Calculated properties

4H-SiC (P63mc), F migration by the interstitial mechanism, path: the lowest for long-range travel within one plane, charge -1 by HSE06 (remark: a rival form or path lies close; not checked against measurements) → ΔP_min, lowest principal value of the transition-state elastic dipole tensor less the orientational average of the ground-state one (P > 0 for expansion) -2.7 eV, ΔP2 (ΔP1 ≤ ΔP2 ≤ ΔP3), principal values of the saddle-point elastic dipole minus the orientation-averaged ground-state dipole, positive = expansive -1.3 eV, maximum eigenvalue of the elastic dipole difference P_saddle − ⟨Pgs⟩, with ⟨ ⟩ the average over orientations (positive = expansive) 25.4 eV
monoclinic HfO2 (P21/c), N migration by the interstitial mechanism, path: the lowest for long-range travel within one plane, charge +3 by PBEsol (remark: not checked against measurements) → ΔP_min, lowest principal value of the transition-state elastic dipole tensor less the orientational average of the ground-state one (P > 0 for expansion) 2.2 eV, ΔP2 (ΔP1 ≤ ΔP2 ≤ ΔP3), principal values of the saddle-point elastic dipole minus the orientation-averaged ground-state dipole, positive = expansive 6.3 eV, maximum eigenvalue of the elastic dipole difference P_saddle − ⟨Pgs⟩, with ⟨ ⟩ the average over orientations (positive = expansive) 14.5 eV
α-alumina, Cu_i diffusion, path: the lowest for long-range travel within one plane, charge +1 by r²SCAN (remark: not checked against measurements) → ΔP_min, lowest principal value of the transition-state elastic dipole tensor less the orientational average of the ground-state one (P > 0 for expansion) 2.2 eV, ΔP2 (ΔP1 ≤ ΔP2 ≤ ΔP3), principal values of the saddle-point elastic dipole minus the orientation-averaged ground-state dipole, positive = expansive 5.9 eV, maximum eigenvalue of the elastic dipole difference P_saddle − ⟨Pgs⟩, with ⟨ ⟩ the average over orientations (positive = expansive) 11.6 eV